{"formula": "ML α-In2Se3", "case": "in a form that is polar, but stacked as AbBaC, on its own relaxed lattice", "xc": "r2SCAN", "remark": "not checked against measurements", "ΔE_tot w.r.t. the polar polymorph [meV per 5-atom cell]": 6.26}
{"formula": "monolayer In2S3 in the α-In2Se3 structure", "case": "in a form that is polar, but stacked as AbBaC, on its own relaxed lattice", "xc": "LDA", "remark": "not checked against measurements", "ΔE_tot w.r.t. the polar polymorph [meV per 5-atom cell]": 7.46}